Computed values

ScZr5N8 (C2/m) was studied in DFT (r2SCAN), where its mass density equals 5.38 g/cc, its energy above the convex hull of competing phases equals 144 meV atom⁻¹, its cohesive energy (E_coh) equals 6.73 eV atom⁻¹ and its total DOS at the Fermi energy equals 0.35 per eV per atom.

CuTaW3S8 (P63/mmc) was studied in DFT (r2SCAN), where its theoretical band gap equals 0.8 eV.

Within r2SCAN+rVV10, AuTlSb (Pna21) is found to have a theoretical band gap of 0.0 eV.

Within r2SCAN+rVV10, ZnInAl2AsSe4 (P1) is found to have a theoretical band gap of 2.2 eV.